crystal & case & theory & remark & result \\
\hline
neon–cesium neutral-atom pair in isolation & lowest state found, referenced to the free atoms & scalar-relativistic CCSD(T) & not checked against measurements & interaction potential at an internuclear distance of 3.25 Å 0.064 eV \\
sulfur–indium neutral-atom pair in isolation & lowest state found, referenced to the free atoms & scalar-relativistic ωB97M-V & not checked against measurements; the basis may hold a barely bound electron too tightly & interaction potential at an internuclear distance of 0.45 Å 1938.9 eV \\
yttrium–tin neutral-atom pair in isolation & lowest state found, referenced to the free atoms & scalar-relativistic MP2 & not checked against measurements & interaction potential at an internuclear distance of 2.6 Å -1.482 eV \\
an isolated pair of neutral F and S atoms & lowest electronic state found, relative to the separate atoms & scalar-relativistic r2SCAN & not checked against measurements & interaction potential at an internuclear distance of 0.1 Å 10714.0 eV; interaction potential at an internuclear distance of 0.125 Å 7523.5 eV; interaction potential at an internuclear distance of 0.15 Å 5559.3 eV; interaction potential at an internuclear distance of 0.2 Å 3308.7 eV; interaction potential at an internuclear distance of 0.25 Å 2091.4 eV; interaction potential at an internuclear distance of 0.3 Å 1381.6 eV \\
krypton–mercury neutral-atom pair in isolation & lowest state found, referenced to the free atoms & scalar-relativistic LDA & not checked against measurements & interaction potential at an internuclear distance of 0.35 Å 9809.4 eV; interaction potential at an internuclear distance of 0.4 Å 6770.9 eV; interaction potential at an internuclear distance of 0.45 Å 4770.8 eV; interaction potential at an internuclear distance of 0.5 Å 3393.2 eV; interaction potential at an internuclear distance of 0.6 Å 1822.3 eV; interaction potential at an internuclear distance of 0.7 Å 1061.1 eV \\
lithium–magnesium neutral-atom pair in isolation & lowest state found, referenced to the free atoms & scalar-relativistic CCSD(T) & not checked against measurements & interaction potential at an internuclear distance of 0.05 Å 7509.3 eV; interaction potential at an internuclear distance of 0.07 Å 4827.6 eV; interaction potential at an internuclear distance of 0.1 Å 2908.9 eV; interaction potential at an internuclear distance of 0.125 Å 2056.7 eV; interaction potential at an internuclear distance of 0.15 Å 1516.5 eV; interaction potential at an internuclear distance of 0.2 Å 901.1 eV \\
oxygen–indium neutral-atom pair in isolation & lowest state found, referenced to the free atoms & scalar-relativistic MP2 & not checked against measurements & interaction potential at an internuclear distance of 1.8 Å -3.196 eV \\
calcium–manganese neutral-atom pair in isolation & lowest state found, referenced to the free atoms & scalar-relativistic ωB97M-V & not checked against measurements & interaction potential at an internuclear distance of 1.8 Å 3.628 eV; interaction potential at an internuclear distance of 2 Å 2.691 eV; interaction potential at an internuclear distance of 2.2 Å 2.099 eV; interaction potential at an internuclear distance of 2.4 Å 1.455 eV; interaction potential at an internuclear distance of 2.6 Å 1.117 eV; interaction potential at an internuclear distance of 2.8 Å 0.707 eV \\